First-principles data

r2SCAN+rVV10 gives an Ag interstitial defect in orthorhombic diantimony triselenide [#62] a silver Bader net charge at a total defect charge of +3 of 0.32 e, a silver Bader net charge at a total defect charge of +1 of 0.27 e and a silver Bader net charge at a total defect charge of -1 of 0.10 e.
r2SCAN gives an Ag-on-B substitution in zinc-blende boron nitride a silver Bader net charge at a total defect charge of -2 of 0.51 e.